Computed values

Q: What does r2SCAN give for a Ga atom (with a share of the trapped electrons; neighbours O at 1.85, 1.88 and 1.97 Å; nearest metal Ga at 2.65 Å; 1.42 Å from the defect) at an O vacancy (charge 0; the missing O was bonded to 2 Ga and 1 Zn; nearest metals Ga at 1.4 Å, Ga at 1.5 Å, Zn at 2.1 Å, Zn at 3.1 Å and Ga at 3.1 Å) in amorphous Ga-Zn oxide (Ga:Zn = 2:1) (remark: a learned potential made the glass)?
A: The sphere-projected s population difference for the same atom (defective minus defect-free) is 0.07.

Q: What does r2SCAN give for an In atom (with a share of the trapped electrons; neighbours O at 2.14, 2.15 and 2.20 Å; nearest metal Zn at 2.71 Å; 1.45 Å from the defect) at an O vacancy (charge 0; the missing O was bonded to 1 In and 3 Zn; nearest metals In at 1.5 Å, Zn at 1.9 Å, Zn at 2.2 Å, Zn at 2.9 Å and Zn at 3.3 Å) in amorphous InZnO_x (In/Zn = 1/1) (remark: a learned potential made the glass)?
A: The sphere-projected s population difference for the same atom (defective minus defect-free) is 0.17.

Q: What does r2SCAN give for an In atom (with a share of the trapped electrons; neighbours O at 2.11, 2.16, 2.19 and 2.44 Å; nearest metal Ga at 2.57 Å; 1.87 Å from the defect) at an O vacancy with one H 2.4 Å away (charge -1; as H on metal; the missing O was bonded to 1 In and 2 Ga; the metals nearest to the vacant site are Ga at 1.3 Å, In at 1.9 Å, Ga at 2.2 Å, Ga at 3.6 Å and In at 3.6 Å) in amorphous InGaO_x (In/Ga = 1/1) (remark: a learned potential made the glass; metals trap two of the electrons, and in HSE06 such forms are almost never as stable as charge +1)?
A: The sphere-projected s population difference for the same atom (defective minus defect-free) is 0.14.

Task: estimate the r2SCAN result for a Ga atom (with a share of the trapped electrons; neighbours O at 1.85, 1.91 and 1.97 Å; nearest metal Ga at 2.40 Å; 1.56 Å from the defect) at an O vacancy with one H 2.2 Å away (charge -1; as H on metal; the missing O was bonded to 2 Ga and 1 Zn; the metals nearest to the vacant site are Ga at 1.4 Å, Ga at 1.6 Å, Zn at 2.4 Å, Ga at 2.7 Å and Zn at 3.1 Å) in amorphous Ga-Zn oxide (Ga:Zn = 5:1) (remark: a learned potential made the glass; metals trap two of the electrons).
Answer: sphere-projected s population difference for the same atom (defective minus defect-free) 0.10

Q: What does r2SCAN give for a Ga atom (with a share of the trapped electrons; neighbours O at 1.84, 1.89 and 1.90 Å; nearest metal Ga at 2.50 Å; 1.58 Å from the defect) at an O vacancy with one H 2.2 Å away (charge -1; as H on metal; the missing O was bonded to 3 Ga; the metals nearest to the vacant site are Ga at 1.6 Å, Ga at 1.6 Å, Ga at 2.5 Å, Ga at 3.2 Å and Ga at 3.3 Å) in amorphous mixed oxide of indium, gallium and zinc in the atomic proportions 1:3:2 (remark: a learned potential made the glass; metals trap two of the electrons, and in HSE06 such forms are almost never as stable as charge +1)?
A: The sphere-projected s population difference for the same atom (defective minus defect-free) is 0.06.

Task: estimate the r2SCAN result for a Ga atom (with a share of the trapped electrons; neighbours O at 1.88, 1.96 and 2.00 Å; nearest metal In at 2.77 Å; 1.57 Å from the defect) at an O vacancy holding one H (charge -1; as H on metal; the missing O was bonded to 3 Ga; nearest metals Ga at 1.6 Å, In at 2.2 Å, Ga at 2.3 Å, Ga at 2.9 Å and Ga at 3.4 Å) in amorphous InGaO_x (In/Ga = 1/2) (remark: a learned potential made the glass; metals trap two of the electrons, and in HSE06 such forms are almost never as stable as charge +1).
Answer: sphere-projected s population difference for the same atom (defective minus defect-free) 0.12

Q: What does r2SCAN give for a Ga atom (with a share of the trapped electrons; neighbours O at 1.88, 1.92 and 1.97 Å; nearest metal In at 2.64 Å; 1.49 Å from the defect) at an O vacancy (charge 0; the missing O was bonded to 1 In and 2 Ga; nearest metals In at 1.4 Å, Ga at 1.5 Å, Ga at 2.5 Å, In at 3.4 Å and Ga at 3.6 Å) in amorphous InGaO_x (In/Ga = 1/5) (remark: a learned potential made the glass)?
A: The sphere-projected s population difference for the same atom (defective minus defect-free) is 0.08.

Q: What does r2SCAN give for an In atom (with a share of the trapped electrons; neighbours O at 2.12, 2.16, 2.30 and 2.32 Å; nearest metal Ga at 2.66 Å; 1.63 Å from the defect) at an O vacancy holding one H (charge -1; as H on metal; the missing O was bonded to 1 In, 1 Ga and 2 Zn; nearest metals In at 1.6 Å, Ga at 1.6 Å, Zn at 2.5 Å, Ga at 2.9 Å and Zn at 2.9 Å) in amorphous In-Ga-Zn oxide (In:Ga:Zn = 1:1:2) (remark: a learned potential made the glass; metals trap two of the electrons, and in HSE06 such forms are almost never as stable as charge +1)?
A: The sphere-projected s population difference for the same atom (defective minus defect-free) is 0.13.

Task: estimate the r2SCAN result for a Zn atom (with a share of the trapped electrons; neighbours O at 1.92 and 1.94 Å; nearest metal Zn at 2.39 Å; 1.74 Å from the defect) at an O vacancy with one H 3.9 Å away (charge -1; as H on metal; the missing O was bonded to 1 In and 3 Zn; the metals nearest to the vacant site are Zn at 1.5 Å, Zn at 1.7 Å, Zn at 1.8 Å, Zn at 2.6 Å and Zn at 2.9 Å) in amorphous InZnO_x (In/Zn = 1/3) (remark: a learned potential made the glass; metals trap two of the electrons, and in HSE06 such forms are almost never as stable as charge +1).
Answer: sphere-projected s population difference for the same atom (defective minus defect-free) 0.18

Q: What does r2SCAN give for a Ga atom (with a share of the trapped electrons; neighbours O at 1.90, 1.91, 2.07 and 2.12 Å; nearest metal Ga at 2.60 Å; 1.85 Å from the defect) at an O vacancy holding one H (charge -1; as H on metal; the missing O was bonded to 1 In and 2 Ga; nearest metals Ga at 1.8 Å, Ga at 2.0 Å, In at 2.4 Å, Ga at 2.8 Å and In at 3.1 Å) in amorphous InGaO_x (In/Ga = 2/1) (remark: a learned potential made the glass; it may ionize in a larger cell; metals trap two of the electrons, and in HSE06 such forms are almost never as stable as charge +1)?
A: The sphere-projected s population difference for the same atom (defective minus defect-free) is 0.09.

Task: estimate the r2SCAN result for an In atom (with a share of the trapped electrons; neighbours O at 2.10, 2.12 and 2.21 Å; nearest metal In at 2.85 Å; 2.49 Å from the defect) at interstitial H (charge -1; as a hydroxyl; nearest metals Zn at 2.4 Å, In at 2.5 Å, Zn at 2.6 Å, In at 2.8 Å and In at 3.1 Å) in amorphous InZnO_x (In/Zn = 2/1) (remark: a learned potential made the glass; metals trap two of the electrons, and in HSE06 such forms are almost never as stable as charge +1; includes a lasting rearrangement of the glass).
Answer: sphere-projected s population difference for the same atom (defective minus defect-free) 0.14

Task: estimate the r2SCAN result for an In atom (with a share of the trapped electrons; neighbours O at 2.14, 2.22 and 2.27 Å; nearest metal Ga at 3.00 Å; 1.71 Å from the defect) at an O vacancy holding one H (charge -1; as H on metal; the missing O was bonded to 2 In, 1 Ga and 1 Zn; nearest metals In at 1.7 Å, Ga at 2.0 Å, In at 2.4 Å, Zn at 2.7 Å and Zn at 3.4 Å) in amorphous InGaZnO4 of low density (4.75 g/cm³) (remark: a learned potential made the glass; it may ionize in a larger cell; metals trap two of the electrons, and in HSE06 such forms are almost never as stable as charge +1).
Answer: sphere-projected s population difference for the same atom (defective minus defect-free) 0.24